DFT results

[DFT (LDA)] ordered Hg₀.₅Zn₀.₅Te in R3m, No. 160 (remark: without LO-TO splitting): highest-frequency Γ mode without LO–TO splitting = 180 cm-1
[MACE-MPA-0 (machine-learned potential)] Ag₂BiSbO₆ in R3, No. 146 (remark: doubtful: it relaxed to a cell whose proportions differ from the given one's by over 8%; without LO-TO splitting): highest-frequency Γ mode without LO–TO splitting = 538 cm-1